First-principles data

Mo2BaK2O8 [R-3m] | r²SCAN+rVV10 | mean atomic volume: 16.7 A^3/atom
VMn2SbO6 [R3] | DFT-r2SCAN | mean atomic volume: 11.4 A^3/atom
Nb6InS8 [P-6] | DFT-r2SCAN | mass density: 5.60 g/cc | formation energy with respect to competing phases: -6 meV per atom | cohesive energy per atom: 5.53 eV/atom | electronic DOS g(EF): 0.19 per eV per atom
VRh3 [Pm-3m] | DFT-r2SCAN | modulus of rigidity: 170 GPa | Young modulus: 425 GPa
PbS2O7 [C2/c] | r²SCANh | mean atomic volume: 18.4 A^3/atom
NiLiN [P4/mmm] | DFT-r2SCAN | modulus of rigidity: 52 GPa | Young modulus: 132 GPa
CaReMnB6 [Imm2] | DFT-PBE | maximum on-site magnetic moment: 1.31 μ_B | magnetic polarization J: 0.00 T | absolute DOS spin polarization at EF: 0.0 % | energy change from FM to the most stable non-FM ordering: -15 meV per magnetic atom
SrSeF6 [Fm-3m] | DFT-r2SCAN | total magnetic moment per atom: 0.00 μB/atom
Pb2BaF6 [Pnma] | HSEsol | computed minimum direct band gap: 5.84 eV | computed Eg (with SOC): 5.20 eV | mass density: 7.56 g/cc | formation energy with respect to competing phases: 23 meV per atom
Hf2Ca2Ge2O [I4/mmm] | DFT-r2SCAN | formation energy from the elements: -1.32 eV/atom
Rh2NbIn [Fm-3m] | DFT-r2SCAN | mass density: 10.56 g/cc | cohesive energy per atom: 5.37 eV/atom | electronic DOS g(EF): 0.92 per eV per atom
CsClF2 [R-3m] | r²SCAN+rVV10 | formation energy from the elements: -1.93 eV/atom
YNaCl4 [Imma] | r²SCAN+rVV10 | mean atomic volume: 26.8 A^3/atom
FeLiK2Cl6 [P21/c] | r²SCAN+U+rVV10 | total magnetic moment per atom: 0.00 μB/atom
Cs4Sb2S5 [C2] | r²SCAN+rVV10 | total magnetic moment per atom: 0.00 μB/atom
CaTlBr3 [Pnma] | r²SCAN+rVV10 | relative Tl(s) contribution to the VB-edge states: 25 %